When the Na2CoSnO4 (010) surface [C2/m] (7.9 Å film) is calculated with CHGNet 0.3.0 (machine-learned potential), the surface energy γ is 0.72 J/m^2.

When the FeB-type YNi (001) surface [Pnma] (5.4 Å film) is calculated with PET-OMat-S (machine-learned potential), the surface energy γ is 1.10 J/m^2.

We ran PET-OMat-S (machine-learned potential) on the (11-20) surface of Al2PAs [P3m1] (11.9 Å film) and found that its surface energy γ is 0.69 J/m^2.

We ran GGA-PBE on the (11-20) surface of MgFeB4 [P6/mmm] (7.5 Å film) and found that its surface energy γ is 1.79 J/m^2.